Calculated properties

Crystal; Functional; Remark; Result
Pbam Pb3O4(100) on R-3m YOF(0001); r2SCAN+rVV10 with HSE06 band edges; -; "VBM of Pb₃O₄ relative to YOF 0.83 eV; CBM of Pb₃O₄ relative to YOF -4.09 eV"
film of LaYO₃(001) on GaSb(110); r2SCAN+rVV10 with HSE06 band edges; -; "VBM of LaYO₃ relative to GaSb -3.01 eV; CBM of LaYO₃ relative to GaSb 2.73 eV"
film of cubic ZrO₂(111) on Mg₂Sn(111); r2SCAN+rVV10 with HSE06 band edges; -; "VBM of ZrO₂ relative to Mg₂Sn -4.77 eV; CBM of ZrO₂ relative to Mg₂Sn 0.18 eV"
film of tetragonal PbTiO₃(100) on YI₃(0001); r2SCAN+rVV10 with HSE06 band edges; -; "VBM of PbTiO₃ relative to YI₃ 0.99 eV; CBM of PbTiO₃ relative to YI₃ 0.47 eV"
Pnnm RuP2(010) on F-43m CuCl(110); r2SCAN+rVV10 with HSE06 band edges; -; "VBM of RuP₂ relative to CuCl -0.11 eV; CBM of RuP₂ relative to CuCl -1.43 eV"
film of Na₂O(110) on GaP(110); r2SCAN+rVV10 with HSE06 band edges; -; "VBM of Na₂O relative to GaP -2.65 eV; CBM of Na₂O relative to GaP -1.27 eV"
I-42d CdSnP2(110) on I-42d CdSnAs2(110); r2SCAN+rVV10 with dielectric-dependent hybrid r2SCAN band edges; not checked against measurements; "VBM of CdSnP₂ relative to CdSnAs₂ -0.42 eV; CBM of CdSnP₂ relative to CdSnAs₂ 0.69 eV"
film of InGaP₂(100) [zincblende (110)] on HgCdO₂(111̄); r2SCAN+rVV10 with HSE06 band edges; -; "VBM of InGaP₂ relative to HgCdO₂ 1.41 eV; CBM of InGaP₂ relative to HgCdO₂ 1.34 eV"
F-43m ZnS(110) on P-4m2 Ga2AsP(112) [zincblende (110)], fit 2; r2SCAN+rVV10 with dielectric-dependent hybrid r2SCAN band edges; not checked against measurements; "VBM of ZnS relative to Ga₂AsP -1.61 eV; CBM of ZnS relative to Ga₂AsP 0.50 eV"
film of CdTe(100) on ZnSnSb₂(100), fit 3; r2SCAN+rVV10; not checked against measurements; "VBM of CdTe relative to ZnSnSb₂ -1.06 eV; CBM of CdTe relative to ZnSnSb₂ -0.19 eV"
film of ZnAs₂(010) on Nd₂O₂Te(103); r2SCAN+rVV10 with HSE06 band edges; 4f levels left out; "VBM of ZnAs₂ relative to Nd₂O₂Te -0.35 eV; CBM of ZnAs₂ relative to Nd₂O₂Te -1.65 eV"
film of CuCrO₂(11̄02) on PbBrF(001); r2SCAN+rVV10 with HSE06 band edges; -; VBM of CuCrO₂ relative to PbBrF 2.16 eV
film of HgCdTe₂(100) [zincblende (110)] on AgI(110), fit 2; HSE06; not checked against measurements; "VBM of HgCdTe₂ relative to AgI 0.56 eV; CBM of HgCdTe₂ relative to AgI -1.25 eV"
P-4m2 InGaAs2(100) [zincblende (110)] on I-42d ZnSnAs2(110); r2SCAN+rVV10 with dielectric-dependent hybrid r2SCAN band edges; not checked against measurements; "VBM of InGaAs₂ relative to ZnSnAs₂ -0.02 eV; CBM of InGaAs₂ relative to ZnSnAs₂ -0.05 eV"
film of MgSc₂S₄(100) on YTaO₄(001); r2SCAN+rVV10 with HSE06 band edges; -; "VBM of MgSc₂S₄ relative to YTaO₄ 2.55 eV; CBM of MgSc₂S₄ relative to YTaO₄ -0.47 eV"
film of Cs₂SnCl₆(100) on WO₃(001); r2SCAN+rVV10 with HSE06 band edges; -; "VBM of Cs₂SnCl₆ relative to WO₃ 1.12 eV; CBM of Cs₂SnCl₆ relative to WO₃ 3.37 eV"